DFT results

compound; space group; system; functional; remark; result
Al7CaCu4Pb; #5; near pair; r²SCAN; -; "mean density of states in a window of roughly ±0.4 eV centred on E_F 0.250 states/eV per atom; defect pairing energy (negative when pairing is favourable) 0.021 eV"
Ga2Se2Te; I41md; P substituting for Se, 1 in 12; r2SCAN+D4; doubtful: it includes the strain energy of another functional's geometry; substitutional energy 1.8 eV